Calculated properties

## Ag₄Cu(001) slab in Cmcm, No. 63, film 4.0 angstroms in thickness
r2SCAN results
average nearest-neighbor distance: 2.653 Å
geometric slab thickness excluding atomic radii: 2.268 Å
shortest interatomic distance: 2.419 Å

## V₂CuAl in P4/mmm, No. 123, Ni atom occupying a Cu lattice site (Ni_Cu), sublattice concentration 1/8
SevenNet-l3i5 (machine-learned potential) results
substitutional energy: -0.57 eV

## ScCo6Ge6 in P6/mmm, (10-11) surface, 3.8 Å film
HISS results
work function: 4.69 eV

## CoPd₃ in I4/mmm, No. 139
r2SCAN results
calculated bandgap: 0.00 eV

## Mg₂InN(112̄0) slab in R3̄m, No. 166, film 8.0 angstroms in thickness
PBEsol results
surface energy per unit area: 1.18 J/m²

## Li₂BeSiTe₄ in I4̄, No. 82
r2SCAN results
cell length a: 6.311 Å
c-axis lattice parameter: 11.07 Å

## MgIn₂Se₄ in I4̄2m, No. 121
r2SCAN results
calculated largest eigenvalue gap in the neighborhood of the Fermi level: 1.550 eV
calculated E_gap (HOMO-LUMO): 1.550 eV

## Ga₅AlAs₅Sb in Cm, No. 8, P atom occupying a Sb lattice site (P_Sb), sublattice concentration 1/4
DD-r2SCANH results
calculated largest eigenvalue gap in the neighborhood of the Fermi level: 1.493 eV
calculated E_gap (HOMO-LUMO): 1.493 eV